DFT results

The (11-22) face of trigonal BaF₆GaIn [P3m1] (terminated by F over a half-occupied layer of F and GaF, from the bulk band edges) was studied in HSE06, where its electron affinity equals 1.02 eV. The (0001) face of indium beta-alumina (Al₁₁InO₁₇) (terminated by a half-occupied layer of InO over Al, from the bulk band edges) was studied in r²SCAN, where its electron affinity equals 1.80 eV. Within HSE06, the (110) face of orthorhombic SnO (tin monoxide) [Cmce] (terminated by O over Sn, pattern: 1 of 2 that end so, from the bulk band edges) is found to have an electron affinity of 3.23 eV. Experimentally, SnO (P4/nmm) has an electron affinity of 3.8 eV (printed film about 4 nm thick, UPS). Within HSE06, the (10-1) face of monoclinic MgN₂V [P2/c] (terminated by MgN2V over MgN2V, from the bulk band edges) is found to have an electron affinity of 2.70 eV. The (010) surface of RhSnS [P21/c] (ending in SnS over Rh, from the bulk band edges) was studied in r²SCAN, where its electron affinity equals 4.72 eV. Within HSE06, the (10-10) face of trigonal Ba₂Mg₁₂Sn₇ [P-3] (terminated by Mg over Sn and Ba, from the bulk band edges) is found to have an electron affinity of 2.96 eV. The (101) face of tetragonal HfNi₄Sb₄Ti₂ [I-42m] (terminated by Sb over Ni, from the bulk band edges) was studied in r²SCAN, where its electron affinity equals 4.19 eV. The (100) surface of SnF3 [Fm-3m] (ending in F over Sn2F4, from the bulk band edges) was studied in r²SCAN, where its electron affinity equals 4.48 eV. Within r²SCAN+U, the (011) face of triclinic F₆MgV [P-1] (terminated by F over 2 F, from the bulk band edges) is found to have an electron affinity of 6.79 eV. The (010) face of orthorhombic Ca₂HfO₄ [Pbam] (terminated by O over Ca, from the bulk band edges) was studied in r²SCAN, where its electron affinity equals 0.62 eV. The (101) surface of WO3 [Pbcn] (ending in 0.5 W (out of WO) over W0.5O (out of WO), 2 O, 2 O, WO, WO and 2 O, from the bulk band edges) was studied in r²SCAN, where its electron affinity equals 6.52 eV. When WO3 (P21/c) is measured, the electron affinity is 6.4 eV. Within HSE06, the (100) face of monoclinic C₅H₉Cl₅MoNO₂ [P2₁] (terminated by H over H, a half-occupied layer of H, 2 C, a half-occupied layer of H, OH and Cl, from the bulk band edges) is found to have an electron affinity of 3.34 eV.